Simulation summary

Within transition-state theory on r2SCAN+rVV10 (no better than guessing on published processes), the initial uptake of HfI4 after the inhibitor 3-hexyne (100 Pa; a full layer wherever it stays) on clean Cu(111) vs. amorphous HfO₂ with 6.7 OH/nm² (10 Pa precursor partial pressure) (remark: this method missed its lab check on sticking probabilities; first steps on ideal surfaces, not a film's selectivity; one patch of a glass that a learned potential made; the limits are for a further step that takes 1 s or no time; this approach missed its lab check on selectivity; uptake on Cu(111) is rough; uptake on HfO2 may be too high) is found to have a lower bound on log10 of the ratio of uptake rates, Cu(111) to HfO₂, at 250 °C of -6.2, a lower bound on log10 of the ratio of uptake rates, Cu(111) to HfO₂, at 350 °C of -7.9, an upper limit of the log10 uptake-rate ratio Cu(111)/HfO₂ at 250 °C of 0.0 and an upper limit of the log10 uptake-rate ratio Cu(111)/HfO₂ at 350 °C of 0.0.